Mo1 Se2 Te2 W1 (space group P-6m2) (superlattice with 1/1 periodicity) was studied in MACE-MPA-0+D3(BJ) (machine-learned potential), where its second-order elastic constant C44 equals 18.80 GPa, its maximum zone-centre vibrational frequency of the computational cell equals 316.0 cm-1 and its Poisson's ratio ν_H in the Hill approximation equals 0.270. Mo1 N2 Ta1 (space group P-6m2) was studied in PET-OMat-S (machine-learned potential), where its second-order elastic constant C44 equals 162.1 GPa, its Poisson's ratio ν_H in the Hill approximation equals 0.278, its v_L (polycrystal) equals 7.069 km s⁻¹, its transverse elastic wave velocity in the polycrystal equals 3.919 km s⁻¹ and its Debye temperature from elastic wave velocities equals 592.4 K. Within MACE-MPA-0 (machine-learned potential), C1 Hg1 Mn6 N1 Zn1 (space group P4/mmm) (superlattice with 2/2 periodicity) is found to have a second-order elastic constant C44 of 79.12 GPa, a Poisson's ratio ν_H in the Hill approximation of 0.257, a v_L (polycrystal) of 5.198 km s⁻¹, a transverse elastic wave velocity in the polycrystal of 2.971 km s⁻¹ and a Debye temperature from elastic wave velocities of 427.9 K. Within MACE-MPA-0 (machine-learned potential), Cd1 Mg1 O2 (space group P-4m2) is found to have a second-order elastic constant C44 of 42.84 GPa, a maximum zone-centre vibrational frequency of the computational cell of 480.0 cm-1, a Poisson's ratio ν_H in the Hill approximation of 0.358, a v_L (polycrystal) of 5.312 km s⁻¹, a transverse elastic wave velocity in the polycrystal of 2.500 km s⁻¹ and a Debye temperature from elastic wave velocities of 343.8 K. Within PET-OMat-S (machine-learned potential), C2 N2 Ta2 Ti1 W1 (space group P3m1) (superlattice with 1/1 periodicity) is found to have a second-order elastic constant C44 of 158.3 GPa. Within MACE-MPA-0 (machine-learned potential), Co4 Ge1 Hf2 Si1 (space group P4/mmm) (superlattice with 1/1 periodicity) is found to have a second-order elastic constant C44 of 74.77 GPa. Ge1 Si1 W1 (space group I4mm) was studied in SevenNet-l3i5 (machine-learned potential), where its second-order elastic constant C44 equals 108.8 GPa. Ag2 Na2 Se1 Te1 (space group P4/nmm) (superlattice with 2/2 periodicity) was studied in SevenNet-0 (machine-learned potential), where its second-order elastic constant C44 equals 8.88 GPa.